Q: What does r²SCAN give for Tl2BaCdF6 in P2_1/c?
A: The volume is 19.8 Å³ per atom.

Task: estimate the r²SCAN result for Ba2CeRhO6 in Fm-3m.
Answer: volume 14.9 Å³ per atom

Task: estimate the r²SCAN result for Tl2MgPu3O12 in C2/m.
Answer: volume 17.1 Å³ per atom

Q: What does r²SCAN give for Pd2InAl in P4/mmm?
A: The volume is 15.8 Å³ per atom.